First-principles data

formula & space group & method & work function Φ [eV] \\
\hline
(031) La3Ir surface & Pnma & DFT-r2SCAN & 2.93 \\
(10-11) CrSi2-type tantalum digermanide surface & - & DFT-PBEsol & 4.52 \\